First-principles data

TiZrMg2O6 (space group C2/m, monoclinic)
functional: SevenNet-l3i5 (machine-learned potential)
cell volume per atom: 11.3 Å³/atom

RbCsO2 (space group C222_1, orthorhombic)
functional: MACE-MPA-0 (machine-learned potential)
ΔH_f: -1.11 eV atom⁻¹

SrCu3O4 (space group Cmmm), -1.5% uniaxial strain along [010], other dimensions held
functional: DFT (PBEsol)
mean density of states in a window of roughly ±0.2 eV centred on E_F: 0.318 states/eV per atom
spin polarization P close to the Fermi level: -0.59 %
largest local spin magnetic moment μ_spin: 0.156 μ_B

InAl2N3 (space group P3m1), at 3 GPa
functional: r2SCAN meta-GGA
cell volume per atom: 11.9 Å³/atom

ZnAgAu2Sc2Mg2 (space group P-4m2, tetragonal)
functional: r2SCAN meta-GGA
ΔH_f: -0.56 eV atom⁻¹

wurtzite-derived ZnSiN2, -0.5% equibiaxial strain in (001)
functional: r2SCAN+D3(BJ)
ε_s: 9.1

CuLi2 (space group P4/mmm, tetragonal)
functional: MACE-MPA-0 (machine-learned potential)
ΔH_f: 0.00 eV atom⁻¹

NbTa5 (space group P4/mmm, tetragonal)
functional: MACE-MPA-0 (machine-learned potential)
bulk modulus: 193 GPa

Au2Hf (space group I4/mmm, tetragonal)
functional: MACE-MPA-0 (machine-learned potential)
lowest zone-center optical phonon frequency (negative if imaginary): 96.14 cm⁻¹

Ag2BaGeSSe3 (space group P1, triclinic), +1% uniaxial deformation along [100]
functional: r2SCAN meta-GGA
calculated lowest direct bandgap: 0.683 eV

CaLi4Sb2 (space group R-3m, rhombohedral)
functional: DFT (PBEsol)
Debye temperature (elastic): 335.3 K

Al4CuIr2Mo (space group P4mm, tetragonal)
functional: DFT (PBEsol)
ΔH_f: -0.52 eV atom⁻¹